First-principles data

tetragonal beryllium telluride in P4₂/mnm, tetragonal
functional: r2SCAN meta-GGA
volume: 23.8 Å³/atom

rhombohedral Ni₅AuSn₆ in R3̄, rhombohedral
functional: r2SCAN meta-GGA
volume: 17.9 Å³/atom

Ni2PdS4 in Cmmm
functional: r2SCAN meta-GGA
volume: 15.6 Å³/atom

Zn3CdS4 in Amm2
functional: PBEsol+D3
volume: 21.4 Å³/atom